tantalum rhodium silicide (TaRhSi) (Pnma), r²SCAN meta-GGA geometry, axes labelled c, a, b from longest to shortest by r2SCAN => vF (Fermi-surface average) 3.28 ×10⁵ m/s
Nb-Rh compound NbRh (Pmma), r2SCAN-relaxed structure, b < c < a by r2SCAN + SOC => vF (Fermi-surface average) 4.89 ×10⁵ m/s
B2 LaAg, r2SCAN lattice parameters and atomic positions by r2SCAN + SOC (remark: the lattice has imaginary phonons at 295 K in one or more functionals) => vF (Fermi-surface average) 6.34 ×10⁵ m/s
half-Heusler MgAuSn (F-43m), r2SCAN structure by LAK => vF (Fermi-surface average) 11.5 ×10⁵ m/s
WRh3 (P63/mmc), r2SCAN structure by PBEsol => vF (Fermi-surface average) 4.11 ×10⁵ m/s
lanthanum copper antimonide (LaCuSb₂) (P4/nmm), r2SCAN lattice parameters and atomic positions by PBEsol (remark: without dispersion, so weakly bound layers or chains may lie too far apart) => vF (Fermi-surface average) 9.17 ×10⁵ m/s
ordered Mg₀.₅Cd₀.₅ (Pmma), r²SCAN meta-GGA geometry, axes labelled c, a, b from longest to shortest by LAK => vF (Fermi-surface average) 12.3 ×10⁵ m/s
hafnium molybdenum silicide (HfMoSi) (Pnma), r²SCAN meta-GGA geometry, axes labelled c, a, b from longest to shortest by PBEsol => vF (Fermi-surface average) 3.82 ×10⁵ m/s
cubic BaPtAs, r2SCAN lattice parameters and atomic positions by PBEsol (remark: without dispersion, so weakly bound layers or chains may lie too far apart) => vF (Fermi-surface average) 2.99 ×10⁵ m/s
lutetium palladium silicide (LuPd₂Si) (Pnma), r²SCAN geometry, cell setting with c < b < a by LAK => vF (Fermi-surface average) 4.21 ×10⁵ m/s
Y2MgCu2 (P4/mbm), r2SCAN structure by HSE06 => vF (Fermi-surface average) 4.51 ×10⁵ m/s
Ca-Pd compound Ca₅Pd₂ (C2/c), r2SCAN-relaxed structure, b < c < a by PBEsol => vF (Fermi-surface average) 3.85 ×10⁵ m/s
barium iridium germanide (BaIrGe₃) (I4mm), r2SCAN lattice parameters and atomic positions by r2SCAN => vF (Fermi-surface average) 6.48 ×10⁵ m/s
titanium rhodium silicide (TiRhSi) (Pnma), r²SCAN meta-GGA geometry, axes labelled c, a, b from longest to shortest by PBEsol => vF (Fermi-surface average) 2.12 ×10⁵ m/s
mercury (Hg) (Im3̄m), r2SCAN lattice parameters and atomic positions by r2SCAN + SOC (remark: the lattice has imaginary phonons at 295 K in one or more functionals) => vF (Fermi-surface average) 12.4 ×10⁵ m/s
Ir-In compound IrIn₃ (Pnma), DFT-r2SCAN optimised structure, c0 < a0 < b0 by r2SCAN + SOC => vF (Fermi-surface average) 5.29 ×10⁵ m/s
lacunar spinel GaNb₄S₈, r2SCAN lattice parameters and atomic positions by r2SCAN => vF (Fermi-surface average) 1.69 ×10⁵ m/s
cubic Laves phase CaPt₂, r2SCAN lattice parameters and atomic positions by PBEsol => vF (Fermi-surface average) 5.05 ×10⁵ m/s
yttrium nickel germanide (YNi₂Ge₂) (I4/mmm), r2SCAN lattice parameters and atomic positions by PBEsol => vF (Fermi-surface average) 5.22 ×10⁵ m/s
Sc-Os compound ScOs₂ (P6₃/mmc), r2SCAN lattice parameters and atomic positions by r2SCAN + SOC => vF (Fermi-surface average) 2.98 ×10⁵ m/s
strontium copper silicide (SrCu₂Si₂) (I4/mmm), r2SCAN lattice parameters and atomic positions by HSE06 => vF (Fermi-surface average) 9.87 ×10⁵ m/s
Li-Au-Sn compound LiAu₃Sn₄ (P6₃mc), r2SCAN lattice parameters and atomic positions by LAK => vF (Fermi-surface average) 8.99 ×10⁵ m/s
Zr-Sn compound Zr₅Sn₄ (P6₃/mcm), r2SCAN lattice parameters and atomic positions by LAK => vF (Fermi-surface average) 4.03 ×10⁵ m/s
Pt-Ga compound Pt₂Ga (Pmma), r2SCAN-relaxed structure, b < c < a by r2SCAN + SOC => vF (Fermi-surface average) 2.89 ×10⁵ m/s
zirconium nickel silicide (Zr₂Ni₃Si₄) (Cmce), r2SCAN-optimized geometry with lattice parameters a < c < b by r2SCAN + SOC => vF (Fermi-surface average) 3.99 ×10⁵ m/s
alpha-MgPd₃ (I4/mmm), r2SCAN lattice parameters and atomic positions by r2SCAN => vF (Fermi-surface average) 4.98 ×10⁵ m/s
sodium copper sulfide (Na₃Cu₄S₄) (Pbam), DFT-r2SCAN optimised structure, c0 < a0 < b0 by PBEsol => vF (Fermi-surface average) 3.34 ×10⁵ m/s
antiperovskite Sc₃InN (Pm3̄m), r2SCAN lattice parameters and atomic positions by HSE06 => vF (Fermi-surface average) 4.23 ×10⁵ m/s
YNiSi3 (Cmmm), r2SCAN structure, axes a < c < b by LAK => vF (Fermi-surface average) 7.36 ×10⁵ m/s
Cs-K compound CsK₂ (P6₃/mmc), r2SCAN lattice parameters and atomic positions by LAK => vF (Fermi-surface average) 5.77 ×10⁵ m/s
SnTaS2 (P63/mmc), r2SCAN structure by PBEsol => vF (Fermi-surface average) 8.99 ×10⁵ m/s
Zr-Al compound Zr₃Al₂ (P4₂/mnm), r2SCAN lattice parameters and atomic positions by r2SCAN => vF (Fermi-surface average) 2.48 ×10⁵ m/s